Calculated properties

## α-Al2O3 [R-3c], C on Al's site next to Y on Al's site, charge +2, spin 1/2, about C1 symmetry, nucleus: Al with 6 O at 1.82 to 2.00 Å, 1.82 Å from the atom with the most spin
HSE06 hybrid DFT results
remark: the isotropic part lacks core polarization
²⁷Al isotropic hyperfine coupling constant: -30.5 MHz
²⁷Al anisotropic hyperfine constant b (A∥ = a + 2b): 1.61 MHz

## AlN, C–Hf complex (C_N–Hf_Al), charge +1, spin 1/2, about C3v symmetry, nucleus: Al with 4 N at 1.88 to 1.95 Å, 7.05 Å from the atom with the most spin
HSE06 hybrid DFT results
remark: the isotropic part lacks core polarization
²⁷Al isotropic hyperfine coupling constant: 0.36 MHz
²⁷Al anisotropic hyperfine constant b (A∥ = a + 2b): 0.30 MHz